DFT results

cubic Cr4AgZnO8 (space group F-43m) | GGA-PBEsol | C44 61.10 GPa | νH 0.376 | longitudinal sound velocity vl (polycrystalline) 6.701 km/s | S-wave velocity of the polycrystalline material 2.991 km/s | ΘD (elastic) 456.8 K
cubic LiTiIrSn (space group F-43m), in the unit cell of LiHfIrSn | BLYP | C44 36.66 GPa | νH 0.346 | longitudinal sound velocity vl (polycrystalline) 4.018 km/s | S-wave velocity of the polycrystalline material 1.950 km/s | ΘD (elastic) 250.8 K
trigonal BaTaCoO6 (space group P312) | MACE-MPA-0 (machine-learned potential) | C44 28.58 GPa | νH 0.341 | longitudinal sound velocity vl (polycrystalline) 4.674 km/s | S-wave velocity of the polycrystalline material 2.296 km/s | ΘD (elastic) 312.2 K
tetragonal IrPt8 (space group I4/mmm) | SevenNet-0 (machine-learned potential) | C44 76.75 GPa | νH 0.412 | longitudinal sound velocity vl (polycrystalline) 3.864 km/s | S-wave velocity of the polycrystalline material 1.498 km/s | ΘD (elastic) 202.2 K